rev-vdW-DF2 run on bromine transfer from adsorbed SiHBr to the Si-terminated (10-11) surface of hexagonal MoSi2 to form adsorbed SiH finished: stretched Si-Br bond length in the TS geometry (bond breaking) = 3.01 Å, modulus of the imaginary harmonic frequency of the transition structure on a rigid slab = 84 cm⁻¹, net adsorbate charge at the transition state from Bader analysis = -0.38 e, ZPE correction to Ea,fwd = -0.02 eV
r²SCAN with a full core hole run on a-InGaZnO4 model prepared by cooling at 270 K/ps, O atom (neighbours Ga at 1.84 Å (which has 4 O), In at 2.07 Å (5 O), In at 2.17 Å (5 O)), defect-free, quenched sample 1, 1 eV broadening, energy scale calibrated to ZnO's measured peak (remark: not checked against measurements; a learned potential made the glass) finished: σ_peak (O K-edge absorption, 1st of 4 peaks) = 1.11 Mb, X-ray absorption cross-section σ at the 2nd of 4 O K-edge peaks = 0.82 Mb, maximum cross-section of the 3rd of 4 peaks in the O K-edge absorption spectrum = 0.50 Mb, O K-edge absorption cross section at the 4th of 4 peaks = 0.50 Mb
r²SCAN+rVV10 run on wurtzite-type Al0.83Sc0.17N containing O at 6.25% of anion sites and charge-balancing cation vacancies at 2.08% of cation sites, stress-free, one quasi-random Al39Sc8N45O3 cell (remark: not checked against measurements) finished: a-axis length = 3.182 Å, cell parameter c = 4.977 Å
HISS run on w-aluminum nitride, Si_N, net spin 1 μB at charge +4 and 2 μB at charge +3 (remark: it has rearranged away from the named sites; one charge is never the lowest (negative U); an unsure charge correction; this method missed its lab check) finished: (4+/3+) CTL above the VBM = 1.55 eV, (4+/3+) CTL below the CBM = 5.07 eV
LAK on r²SCAN geometries run on amorphous 3:1:1 indium-gallium-zinc oxide, Ga atom (bonded to 4 O at 1.80 to 1.89 Å), defect-free, quenched sample 4 (remark: such values missed their lab check; a learned potential made the glass) finished: ⁷¹Ga quadrupolar coupling constant C_Q = -24.2 MHz
ωB97M-V//ωB97X-D3(BJ) run on gaseous MgH(OH), name: hydrido(hydroxo)magnesium (remark: not checked against measurements) finished: vertical IE = 10.68 eV, adiabatic ionization potential with rearrangement of the cation = 7.32 eV, adiabatic electron affinity (AEA) = 0.05 eV, vertical detachment energy of the anion = 0.55 eV
r²SCAN-D4//ωB97X-D3(BJ) run on the gas-phase dissociative electron attachment e⁻ + TeOBr2 → TeOBr + Br⁻ (remark: not checked against measurements) finished: thermodynamic energy threshold E_thr at 0 K = -1.18 eV
r2SCAN run on amorphous 2:1:1 indium-gallium-zinc oxide, Ga atom (bonded to 4 O at 1.82 to 1.87 Å), defect-free, quenched sample 4 (remark: such values missed their lab check; a learned potential made the glass) finished: ⁷¹Ga quadrupolar coupling constant C_Q = 9.6 MHz, electric field gradient asymmetry parameter = 0.35
HSE06 run on anatase titanium dioxide (space group I41/amd), Fe_Ti, charge +2, spin 2, about Cs symmetry, nucleus: O with 1 Fe at 1.83 Å and 2 Ti at 2.04 to 2.06 Å, 1.83 Å from the atom with the most spin, mean of 2 alike (remark: a lower, rearranged state exists) finished: isotropic ¹⁷O hyperfine constant A_iso = -7.85 MHz, ¹⁷O dipolar hyperfine coupling T (A∥ = a_iso + 2T) = -6.48 MHz, ¹⁷O CQ = -5.65 MHz, asymmetry parameter η = 0.17, Voronoi spin population of the atom = 0.135 electrons, s contribution to the site's PAW-sphere spin magnetisation = 0.004 electrons
HSE06 on r²SCAN+rVV10 geometries run on wurtzite-type Al0.75Sc0.25N with lanthanum substituted on 8.33% of the cation sites, (0001) film at +3% biaxial strain, one quasi-random Al32Sc12La4N48 cell, uniform polarization reversal through the layered hexagonal structure (remark: not checked against measurements) finished: polarization switching barrier = 174.8 meV per formula unit
transition-state theory on rev-vdW-DF2//r²SCAN+rVV10 run on amorphous SiO2 with 4.1 OH per nm², tetrakis(ethylmethylamido)hafnium adsorbed on a full inhibitor layer of bis(dimethylamino)dimethylsilane (bound by SiMe2(NMe2)2 + H* → SiC4H12N* + C2H7N; 2.1 per nm²), less one molecule per cell,, 1.45 nm² cell (remark: not checked against measurements; one patch of a glass that a learned potential made; the reference layer relaxed to a lower form; the slab has a lower form; with estimated vibrations) finished: lg(k_des/s⁻¹), molecular desorption, T = 150 °C = 11.7
r2SCAN run on the Σ59 (7-13)[11-2] symmetric tilt grain boundary in CsCl-type RhAl (remark: not checked against measurements) finished: W_sep (work of separation) = 3.13 J m-2
a collision-limit estimate on CCSD(T)//PBE0-D3(BJ) run on gas-phase reaction WO2Me2 → WO2Me + Me (remark: not checked against measurements) finished: upper-limit estimate of log10(k∞ / s⁻¹) at T = 200 °C = -18.8, upper-limit estimate of log10(k∞ / s⁻¹) at T = 300 °C = -12.3, upper-limit estimate of log10(k∞ / s⁻¹) at T = 400 °C = -7.7
DD-PBE0 on HSE06 geometries run on diamond cubic silicon (space group Fd-3m), nearest-neighbor Si_i–Sn_Si pair, charge +1, spin 1/2, about Cs symmetry, nucleus: Si with 3 Si at 2.33 to 2.34 Å and 1 Sn at 2.53 Å, 4.7 Å from the atom with the most spin (remark: this charge is never the stable one; the isotropic part lacks core polarization) finished: Si-29 contact hyperfine constant = -33.3 MHz, anisotropic ²⁹Si hyperfine constant b (A∥ = a + 2b) = -1.64 MHz
CCSD(T)//ωB97X-D3(BJ) run on gas-phase dissociative electron attachment e⁻ + EtCpH → EtCp + H⁻, parent molecule: 1-ethylcyclopentadiene (remark: not checked against measurements) finished: thermodynamic energy threshold E_thr at 0 K = 2.74 eV
r2SCAN run on monoclinic hafnium oxide, nearest-neighbor V_O–La_Hf pair, on the O site with 3 Hf neighbours at a mean 2.08 Å, net spin 0 μB at charge +1 and 1 μB at charge 0 (remark: from an extrapolated curve; such barriers missed their lab check, and real ones can be far lower) finished: height of the crossing point above the initial-state minimum in the configuration coordinate diagram, electron capture at q = +1 = 0.01 eV